Simulation summary

r2SCAN+rVV10 predicts that the reaction [C6H13S]* + HfCl4 → Cl* + [C6H13S]HfCl3 at a full inhibitor layer of hexanethiol (bound by HexSH + OH* → C6H13S* + H2O; 4.2 per nm²) on amorphous HfO2 with 6.7×10¹⁴ OH/cm² (1.19 nm² cell) (remark: not checked against measurements; one patch of a glass that a learned potential made; other bonds change too; the separated products may be too high) has an energy of the separated products relative to the separated reactants of 0.44 eV.
DFT (r2SCAN) gives an unsupported 2.95-nm-thick nanosheet with (110) faces, made of ruthenium aluminide [Pm-3m] (14 atomic layers, with 7.9 O atoms/nm² adsorbed in an ordered layer on the top face) (remark: this method missed its lab check on elements' work functions; magnetic here, unlike the bulk, perhaps spuriously) an average work function of the top and bottom surfaces of 5.29 eV.